Calculated properties

ordered Zr0.75Ti0.25Ga0.25Al0.75 in #6 | AM05 (remark: doubtful: it includes the strain energy of another functional's geometry) | enthalpy of mixing ΔH_mix from the Pmmm end members Ti4GaAl3 and Zr4GaAl3 17.75 meV/atom